First-principles data

h-boron nitride (No. 194), substitutional magnesium impurity at the boron site complexed with a substitutional carbon impurity at the boron site, at the measured lattice, charge +1, spin 1/2, about C1 symmetry, nucleus: B with 3 N at 1.42 to 1.44 Å, 1.42 Å from the atom with the most spin / r2SCAN on HSE06 geometries / quadrupole coupling eQVzz/h of ¹¹B 3.78 MHz / net spin on the atom (in its Voronoi cell) -0.003 electrons